The initial uptake of bis(diethylamino)silane with no inhibitor on clean W(110) vs. a-Si3N4 bearing 4.3 NH2/nm² and 4.3 NH/nm² (partial pressure of the precursor: 10 Pa) was studied in transition-state theory on rev-vdW-DF2//r²SCAN+rVV10 (no better than guessing on published processes) (remark: this method missed its lab check on sticking probabilities; first steps on ideal surfaces, not a film's selectivity; one patch of a glass that a learned potential made; the slab has a lower form; this approach missed its lab check on selectivity; uptake on W(110) may be too high), where its log10 of the W(110)/Si3N4 uptake rate ratio at 150 °C equals 13.5, its log10 of the W(110)/Si3N4 uptake rate ratio at 250 °C equals 12.4 and its log10 of the W(110)/Si3N4 uptake rate ratio at 350 °C equals 11.6.